r²SCAN predicts that orthorhombic ReCaB4 in Pbam, no. 55 has a mass density of 7.24 g/cm^3, an energy relative to competing phases of -18 meV/atom and a cohesive energy (E_coh) of 6.18 eV/atom.
r²SCAN predicts that monoclinic plumbic oxide in P2/m, no. 10 has a mass density of 8.34 g/cm^3, an energy relative to competing phases of 64 meV/atom, a cohesive energy (E_coh) of 3.73 eV/atom and a D(E_F) of 0.07 per eV per atom. Experimentally, PbO2 (P42/mnm) has a cohesive energy of 3.354 eV per atom (standard enthalpy of atomisation at 298 K). Experimentally, PbO2 (tetragonal, P42/mnm) has a density of 9.37 g/cm³.
r²SCAN predicts that hexagonal V2MnS3 in P63/mcm, no. 193 has a mass density of 4.32 g/cm^3, an energy relative to competing phases of 21 meV/atom and a cohesive energy (E_coh) of 4.79 eV/atom.
r²SCAN+rVV10 predicts that hexagonal Al3DyC3 in P-6m2, no. 187 has a mass density of 5.36 g/cm^3.
r²SCAN+U predicts that monoclinic Ti3CuBa4O12 in C2/m, no. 12 has a mass density of 5.91 g/cm^3 and an energy relative to competing phases of 30 meV/atom.
r²SCAN+rVV10 gives orthorhombic AgCs2AsTe4 in Fddd, no. 70 a mass density of 5.14 g/cm^3, an energy relative to competing phases of 77 meV/atom and a cohesive energy (E_coh) of 2.76 eV/atom.
r²SCAN+rVV10 predicts that Tm2O2(CN2) in P-3m1 has a mass density of 7.43 g/cm^3 and an energy relative to competing phases of -63 meV/atom.
r²SCAN predicts that monoclinic AuPt4Pd in C2/m, no. 12 has a mass density of 19.24 g/cm^3, an energy relative to competing phases of 20 meV/atom, a cohesive energy (E_coh) of 5.06 eV/atom and a D(E_F) of 1.39 per eV per atom.
r²SCAN gives Zr4In2N in I41/amd a mass density of 7.38 g/cm^3, an energy relative to competing phases of 52 meV/atom, a cohesive energy (E_coh) of 5.45 eV/atom and a D(E_F) of 0.42 per eV per atom.
r²SCAN predicts that OsPt3Si2 in P-4m2 has a mass density of 15.14 g/cm^3, an energy relative to competing phases of 52 meV/atom, a cohesive energy (E_coh) of 6.34 eV/atom and a D(E_F) of 0.45 per eV per atom.
r²SCAN gives tetragonal In2Mn6C3 in P42/m, no. 84 a mass density of 7.02 g/cm^3, a cohesive energy (E_coh) of 4.30 eV/atom and a D(E_F) of 0.313 per eV per atom.
r²SCAN predicts that rhombohedral SnPdF6 in R-3, no. 148 has a mass density of 5.00 g/cm^3, an energy relative to competing phases of -58 meV/atom and a cohesive energy (E_coh) of 3.81 eV/atom.
r²SCAN gives rhombohedral LiAlSn2B4O12 in R-3, no. 148 a mass density of 4.55 g/cm^3, an energy relative to competing phases of 55 meV/atom and a cohesive energy (E_coh) of 5.94 eV/atom.
r²SCAN gives orthorhombic Ru2Ta in Pnma, no. 62 a mass density of 14.12 g/cm^3, an energy relative to competing phases of 41 meV/atom, a cohesive energy (E_coh) of 7.17 eV/atom and a D(E_F) of 0.62 per eV per atom.
r²SCAN gives monoclinic Cs2Rb2Ge4Ta2O15 in C2, no. 5 a mass density of 5.09 g/cm^3, an energy relative to competing phases of 40 meV/atom and a cohesive energy (E_coh) of 5.34 eV/atom.
GGA-PBEsol gives orthorhombic Sc2BaSe4 in Cmcm, no. 63 a mass density of 5.17 g/cm^3 and an energy relative to competing phases of 34 meV/atom.